With DFT (r2SCAN), we obtain for AuSnSb [P213] an enthalpy of formation of -0.11 eV atom⁻¹.
With DFT (PBEsol), we obtain for TiAlCu3 [R-3m] (R-3m order with 37% unlike pairs) an enthalpy of formation of -0.12 eV atom⁻¹.
Calculations on Cd2Zn5S7 [R3m] with hybrid DFT (HSE06) (remark: doubtful: it includes the strain energy of another functional's geometry) yield an enthalpy of formation of -0.86 eV atom⁻¹.
With mBEEF, we obtain for Cs2Al2Se3S [Pm] (remark: doubtful: it includes the strain energy of another functional's geometry) an enthalpy of formation of -1.40 eV atom⁻¹.
With PET-OMat-S (machine-learned potential), we obtain for UCo2Si2 [P4/nmm] an enthalpy of formation of -0.62 eV atom⁻¹.
With DFT (r2SCAN), we obtain for Co7Rh [Imm2] an enthalpy of formation of 0.01 eV atom⁻¹.
Calculations on Mn2FeInN [P4/mmm] with RPA@PBEsol (remark: doubtful: it includes the strain energy of another functional's geometry) yield an enthalpy of formation of -0.08 eV atom⁻¹.
Calculations on Ag2NiGeSe4 [Pmn21] with DFT (PBEsol) yield an enthalpy of formation of -0.12 eV atom⁻¹.
Calculations on W2Zr2S5Se3 [P3m1] with rev-vdW-DF2 yield an enthalpy of formation of -0.98 eV atom⁻¹.
With hybrid DFT (HSE06), we obtain for USn [I41/amd] (remark: doubtful: it relaxed to a cell whose proportions differ from the given one's by over 8%) an enthalpy of formation of -0.52 eV atom⁻¹.
With DFT (r2SCAN), we obtain for MgSc5Ni3Au3 [Imm2] an enthalpy of formation of -0.61 eV atom⁻¹.
Calculations on Ga4Al3N4As3 [Imm2] with optB88-vdW (remark: doubtful: it includes the strain energy of another functional's geometry) yield an enthalpy of formation of -0.57 eV atom⁻¹.
Calculations on Ca2Ir4GaSi3 [P-4m2] with DFT (PBEsol) yield an enthalpy of formation of -0.85 eV atom⁻¹.
Calculations on Ca4ZnSn2 [R-3m] with PET-OMat-S (machine-learned potential) yield an enthalpy of formation of -0.56 eV atom⁻¹.
With DFT (PBEsol), we obtain for Fe5Zn4Si [P4/mmm] an enthalpy of formation of -0.08 eV atom⁻¹.
With SCAN, we obtain for Ba3As2Bi [P-62m] (remark: doubtful: it includes the strain energy of another functional's geometry) an enthalpy of formation of -1.15 eV atom⁻¹.
With DFT (r2SCAN), we obtain for TaTiRu3Co3 [P-4m2] an enthalpy of formation of -0.13 eV atom⁻¹.
With MACE-MPA-0 (machine-learned potential), we obtain for Pb2SnTi3O9 [Cmmm] an enthalpy of formation of -2.40 eV atom⁻¹.
Calculations on ScZnAlSn [Pmmm] with DFT (LDA) yield an enthalpy of formation of -0.43 eV atom⁻¹.
Calculations on InSb4Se7 [P-3m1] with r²SCAN+rVV10 yield an enthalpy of formation of -0.31 eV atom⁻¹.
With OFR2, we obtain for Na4GaI5 [C2/m] (remark: doubtful: it includes the strain energy of another functional's geometry) an enthalpy of formation of -1.27 eV atom⁻¹.
With DFT (r2SCAN), we obtain for TlVBr6 [F-43m] an enthalpy of formation of -0.94 eV atom⁻¹.
Calculations on Sc2ZrO [P63/mmc] with MACE-MPA-0 (machine-learned potential) yield an enthalpy of formation of -1.54 eV atom⁻¹.
Calculations on LaFe2Ga [P63/mmc] with hybrid DFT (HSE06) yield an enthalpy of formation of -0.09 eV atom⁻¹.
Calculations on CeLu2In3 [P4/mmm] with DFT (PBEsol) yield an enthalpy of formation of -0.41 eV atom⁻¹.
Calculations on LiTlTiF6 [P312] with DFT (PBEsol) yield an enthalpy of formation of -3.01 eV atom⁻¹.
With r²SCAN+rVV10, we obtain for YNi3B2 [P6/mmm] (remark: doubtful: it includes the strain energy of another functional's geometry) an enthalpy of formation of -0.47 eV atom⁻¹.
With TM, we obtain for V3Te4Se2 [P3m1] (remark: doubtful: it includes the strain energy of another functional's geometry) an enthalpy of formation of -0.45 eV atom⁻¹.
Calculations on In3AlB8 [P6/mmm] with DFT (PBEsol) yield an enthalpy of formation of 0.36 eV atom⁻¹.
Calculations on In2B2P3As [P3m1] with hybrid DFT (HSE06) (remark: doubtful: it includes the strain energy of another functional's geometry) yield an enthalpy of formation of 0.08 eV atom⁻¹.
Calculations on NaAl2TaO6 [R-3] with MACE-MPA-0 (machine-learned potential) yield an enthalpy of formation of -2.83 eV atom⁻¹.
Calculations on Ti3RuCoCu [I4/mmm] (I4/mmm order with 80% unlike pairs) with DFT (PBEsol) yield an enthalpy of formation of -0.39 eV atom⁻¹.